{"formula": "YInGaAlN4", "sg": "Pm", "xc": "HISS", "polycrystalline shear modulus in the Voigt-Reuss-Hill approximation [GPa]": 64.97, "Hill Young's modulus E_H [GPa]": 171.8, "highest Γ-point phonon frequency of the simulation cell [cm⁻¹]": 753.4, "E_mix (ref. YGa2AlN4 and YIn2AlN4, both Pmm2) [meV per atom]": 2.014, "Voigt-Reuss-Hill Poisson ratio ν_VRH": 0.322, "longitudinal wave speed c_L in a polycrystal [km/s]": 6.653}
{"formula": "MgZnZr2Rh2", "sg": "Imma", "xc": "MACE-MPA-0 (machine-learned potential)", "polycrystalline shear modulus in the Voigt-Reuss-Hill approximation [GPa]": 47.99, "Hill Young's modulus E_H [GPa]": 124.6, "highest Γ-point phonon frequency of the simulation cell [cm⁻¹]": 294.1, "E_mix (ref. MgZrRh and ZnZrRh, both P4/nmm) [meV per atom]": -6.263, "Voigt-Reuss-Hill Poisson ratio ν_VRH": 0.299, "longitudinal wave speed c_L in a polycrystal [km/s]": 4.682}
{"formula": "TiRu4Al3", "sg": "I4/mmm", "xc": "MACE-MPA-0 (machine-learned potential)", "polycrystalline shear modulus in the Voigt-Reuss-Hill approximation [GPa]": 116.8, "Hill Young's modulus E_H [GPa]": 292.8, "elastic stiffness c11 [GPa]": 344.4, "elastic stiffness c12 [GPa]": 133.1, "elastic stiffness c13 [GPa]": 108.5, "elastic stiffness c33 [GPa]": 389.9}
{"formula": "Fe3RuPt4", "sg": "I4/mmm", "xc": "MACE-MPA-0 (machine-learned potential)", "remark": "not the ground state", "polycrystalline shear modulus in the Voigt-Reuss-Hill approximation [GPa]": 110.4, "Hill Young's modulus E_H [GPa]": 286.4, "highest Γ-point phonon frequency of the simulation cell [cm⁻¹]": 219.0, "Voigt-Reuss-Hill Poisson ratio ν_VRH": 0.297, "longitudinal wave speed c_L in a polycrystal [km/s]": 5.011, "transverse wave speed c_T in a polycrystalline solid [km/s]": 2.693}
{"formula": "LuTiGa", "sg": "P4/nmm", "xc": "MACE-MPA-0 (machine-learned potential)", "remark": "doubtful: it relaxed to a cell whose proportions differ from the given one's by over 8%", "polycrystalline shear modulus in the Voigt-Reuss-Hill approximation [GPa]": 41.31, "Hill Young's modulus E_H [GPa]": 106.3, "elastic stiffness c11 [GPa]": 124.9, "elastic stiffness c12 [GPa]": 78.13, "elastic stiffness c13 [GPa]": 55.65, "elastic stiffness c33 [GPa]": 124.1}
{"formula": "Rb4Br3I", "sg": "Cmmm", "xc": "DFT-PBEsol", "polycrystalline shear modulus in the Voigt-Reuss-Hill approximation [GPa]": 6.45, "Hill Young's modulus E_H [GPa]": 16.61, "Voigt-Reuss-Hill Poisson ratio ν_VRH": 0.287, "longitudinal wave speed c_L in a polycrystal [km/s]": 2.491, "transverse wave speed c_T in a polycrystalline solid [km/s]": 1.360}
{"formula": "Al2SiS", "sg": "I-42d", "xc": "PET-MAD-S 1.6 (machine-learned potential)", "polycrystalline shear modulus in the Voigt-Reuss-Hill approximation [GPa]": 34.15, "Hill Young's modulus E_H [GPa]": 88.35, "elastic stiffness c11 [GPa]": 97.68, "elastic stiffness c12 [GPa]": 60.65, "elastic stiffness c13 [GPa]": 53.80, "elastic stiffness c33 [GPa]": 110.5}
{"formula": "CoCuSn8", "sg": "C222", "xc": "SevenNet-l3i5 (machine-learned potential)", "polycrystalline shear modulus in the Voigt-Reuss-Hill approximation [GPa]": 9.80, "Hill Young's modulus E_H [GPa]": 27.67, "Voigt-Reuss-Hill Poisson ratio ν_VRH": 0.412, "longitudinal wave speed c_L in a polycrystal [km/s]": 2.958, "transverse wave speed c_T in a polycrystalline solid [km/s]": 1.143, "Debye temperature from elastic wave velocities [K]": 134.3}
{"formula": "SnPb3STe2Se", "sg": "Pm", "xc": "DFT-PBEsol", "polycrystalline shear modulus in the Voigt-Reuss-Hill approximation [GPa]": 22.49, "Hill Young's modulus E_H [GPa]": 57.76, "highest Γ-point phonon frequency of the simulation cell [cm⁻¹]": 185.1, "E_mix (ref. SnPb3STe3 and SnPb3SSe3, both Pmm2) [meV per atom]": 4.446, "Voigt-Reuss-Hill Poisson ratio ν_VRH": 0.284, "longitudinal wave speed c_L in a polycrystal [km/s]": 3.126}
{"formula": "Zr2Nb2Pd", "sg": "I4/mmm", "xc": "PET-OMAD-S (machine-learned potential)", "polycrystalline shear modulus in the Voigt-Reuss-Hill approximation [GPa]": 41.45, "Hill Young's modulus E_H [GPa]": 112.5, "elastic stiffness c11 [GPa]": 185.0, "elastic stiffness c12 [GPa]": 108.2, "elastic stiffness c13 [GPa]": 103.4, "elastic stiffness c33 [GPa]": 179.9}
{"formula": "Zn7S6Te", "sg": "Imm2", "xc": "PET-OMAD-S (machine-learned potential)", "polycrystalline shear modulus in the Voigt-Reuss-Hill approximation [GPa]": 31.14, "Hill Young's modulus E_H [GPa]": 81.40, "highest Γ-point phonon frequency of the simulation cell [cm⁻¹]": 330.6, "Voigt-Reuss-Hill Poisson ratio ν_VRH": 0.307, "longitudinal wave speed c_L in a polycrystal [km/s]": 4.963, "transverse wave speed c_T in a polycrystalline solid [km/s]": 2.619}
{"formula": "Sr3S2Se", "sg": "P-3m1", "xc": "PET-OMat-S (machine-learned potential)", "polycrystalline shear modulus in the Voigt-Reuss-Hill approximation [GPa]": 30.03, "Hill Young's modulus E_H [GPa]": 73.62, "elastic stiffness c11 [GPa]": 82.18, "elastic stiffness c12 [GPa]": 22.96, "elastic stiffness c13 [GPa]": 28.76, "elastic stiffness c33 [GPa]": 77.48}